Calculated properties

CdHg2Te3 [No. 5], +3% axial strain in the [100] direction; r2SCAN; lowest zone-centre optic mode frequency (negative when imaginary): 22.36 cm^-1
lanthanum yttrium oxide (LaYO3) [No. 164], +1.2% isotropic strain within the (0001) plane; LDA; cell volume per atom: 14.3 Å³/atom